DFT results

An O atom (bonded to 2 Ga and 1 Zn; 3.09 Å from the defect) at an O vacancy (charge +2; the missing O was bonded to 2 Ga and 1 Zn; nearest metals Zn at 1.6 Å, Ga at 2.3 Å, Ga at 2.3 Å, Ga at 2.6 Å and Ga at 3.2 Å) in amorphous InGaZnO4 was studied in r2SCAN (remark: not checked against measurements; a learned potential made the glass; without the cell's charged background, about 0.2 eV higher per unit of positive charge; with the core hole its sign may differ), where its O 1s BE shift (initial state only) vs. mean O BE of the defect-free film equals 0.01 eV and its initial-state ΔBE(O 1s) vs. the same atom without the defect equals -0.08 eV.